{"formula": "gas-phase ligand exchange Sc(Me-amd)Cp2 + SiH2Cl2 → ScCp2Cl + SiH2ClN(C(CH3)(NCH3))(CH3)", "case": "Me-amd: N,N'-dimethylacetamidinate", "xc": "transition-state theory with Eckart tunneling on PW6B95-D3(BJ)//ωB97X-D3(BJ)", "remark": "not checked against measurements", "log10 of the rate constant in cm³ molecule⁻¹ s⁻¹ (100 °C, high-pressure limit)": -19.0, "log10 of the rate constant in cm³ molecule⁻¹ s⁻¹ (200 °C, high-pressure limit)": -18.7, "log10 of the rate constant in cm³ molecule⁻¹ s⁻¹ (300 °C, high-pressure limit)": -18.4, "log10 of the rate constant in cm³ molecule⁻¹ s⁻¹ (400 °C, high-pressure limit)": -18.2}